HSE06 hybrid DFT run on Nb2CrMn in Fm-3m, #225, -2% axial strain in the [001] direction (remark: without LO-TO splitting) finished: highest phonon wavenumber at q = 0 (without LO–TO splitting) = 297 cm^-1